[r2SCAN] Sn2HfGeP4 [Cm]: formation energy = -0.10 eV/atom
[SevenNet-l3i5 (machine-learned potential)] monoclinic ZrHfSc₄Si₂O₁₄ [Cm]: formation energy = -3.26 eV/atom
[PBEsol] In3AlS4 [I-42m]: formation energy = -0.61 eV/atom
[PBE] monoclinic AlBiPAs [Cc] (remark: doubtful: it includes the strain energy of another functional's geometry): formation energy = -0.12 eV/atom
[PBE] tetragonal sodium peroxide [P4₂/mmc] (remark: doubtful: it includes the strain energy of another functional's geometry): formation energy = -0.64 eV/atom; vs experiment: Na2O2 (P-62m): formation enthalpy -504.6 kJ/mol (298 K)
[MACE-MPA-0 (machine-learned potential)] trigonal Ti₂LuScO₆ [P3̄m1]: formation energy = -3.35 eV/atom
[r2SCAN] trigonal GaIn₂Te₃ [P3̄m1] (remark: doubtful: it includes the strain energy of another functional's geometry): formation energy = -0.32 eV/atom
[LDA] orthorhombic Ta₂TiZrSi₄ [Pmm2] (remark: doubtful: it includes the strain energy of another functional's geometry): formation energy = -0.45 eV/atom
[TPSS] TiP-type zirconium monophosphide (remark: doubtful: it includes the strain energy of another functional's geometry): formation energy = -1.45 eV/atom
[r2SCAN] rhombohedral Pd₃Li₂SO₈ [R3̄m] (remark: doubtful: it includes the strain energy of another functional's geometry): formation energy = -0.90 eV/atom
[PBEsol] cubic GaPbLi₃Te₄ [P4̄3m]: formation energy = -0.47 eV/atom
[MACE-MPA-0 (machine-learned potential)] Ta2NbC3 [Pmc21]: formation energy = -0.13 eV/atom
[PET-MAD-S 1.6 (machine-learned potential)] hexagonal AlNbTiC [P6̄m2]: formation energy = -0.75 eV/atom
[PBE+D3(BJ)] tetragonal copper(II) chloride [P4/mmm]: formation energy = -0.32 eV/atom; vs experiment: CuCl2 (C2/m): formation enthalpy -218 kJ/mol (298 K)
[PBE] orthorhombic Ti₂GeO [Cmmm]: formation energy = -1.24 eV/atom
[r²SCAN+D3(BJ)] trigonal Pt₄S₃Se₅ [P3m1], 25% unlike-species pairs, P3m1 ordering: formation energy = -0.46 eV/atom
[PBEsol] orthorhombic NiCoHfSi₂ [Cccm]: formation energy = -0.81 eV/atom
[PBE] cubic sodium tungsten bronze W₄Na₃O₁₂ [Im3̄m] (remark: doubtful: it includes the strain energy of another functional's geometry): formation energy = -2.15 eV/atom
[PBE] orthorhombic Ge₄SSe₃ [Pmmm]: formation energy = -0.20 eV/atom
[r2SCAN] orthorhombic titanium monosilicide [Cmmm] (remark: doubtful: it includes the strain energy of another functional's geometry): formation energy = -0.52 eV/atom; vs experiment: TiSi (Pnma): formation enthalpy -164.6 kJ/mol (298 K)
[PBE+D3(BJ)] trigonal Ga₄Se₃S [P3m1]: formation energy = -0.60 eV/atom
[MACE-MPA-0 (machine-learned potential)] hexagonal niobium phosphide [P6₃/mmc]: formation energy = -0.78 eV/atom
[r2SCAN] tetragonal CdGePb₂O₄ [I4mm] (remark: doubtful: it includes the strain energy of another functional's geometry): formation energy = -1.10 eV/atom
[PBE] trigonal SnGe₃Si₈ [P3m1]: formation energy = 0.07 eV/atom
[PBE] orthorhombic GaInAsSb [Pmm2]: formation energy = -0.18 eV/atom
[LDA] In2GaAlSb4 [Pmm2] (remark: doubtful: it includes the strain energy of another functional's geometry): formation energy = -0.08 eV/atom
[LAK] W3TaGeSi7 [Cm] (remark: doubtful: it includes the strain energy of another functional's geometry): formation energy = -0.18 eV/atom
[optB88-vdW] NiCoSi2 [P4/mmm] (remark: doubtful: it includes the strain energy of another functional's geometry): formation energy = -0.19 eV/atom
[PBEsol] hexagonal SnIn [P6₃/mmc]: formation energy = 0.08 eV/atom
[rSCAN] cubic zinc telluride [F4̄3m]: formation energy = -0.56 eV/atom; vs experiment: formation enthalpy -28.5 kcal/mol (298 K)
[PBE+U] orthorhombic FeMnMgO₄ [Pmn2₁]: formation energy = -2.12 eV/atom
[PBE] trigonal GaIn₂NAs₂ [P3m1]: formation energy = 0.15 eV/atom